Within r²SCAN, Ti2Ir2Au (space group P4/mbm) is found to have an elastic tensor component C11 of 283 GPa, an elastic tensor component C12 of 211 GPa, an elastic tensor component C13 of 130 GPa, an elastic tensor component C33 of 372 GPa, an elastic tensor component C44 of 67.0 GPa and an elastic tensor component C66 of 84.6 GPa. Within r²SCAN, EuNaS2 (space group R-3m) is found to have a reflectance trough wavelength of 560 nm and a minimum reflectance of the dip of 9 %. SrPbCl4 (space group I41/amd) was studied in r2SCAN+rVV10, where its convex hull distance ΔE_hull equals 20 meV per atom, its cohesive energy equals 3.89 eV per atom, its volumetric mass density equals 4.31 g/cm³ and its formation energy with SOC equals -2.122 eV per atom. HfPdPtIn (space group F-43m) was studied in r²SCAN, where its Drude plasma frequency equals 4.99 eV, its root mean square (RMS) electron velocity on the Fermi surface equals 5.85 ×10⁵ m/s and its resistivity–mean free path product (ρλ) equals 12.0 ×10⁻¹⁶ Ω m².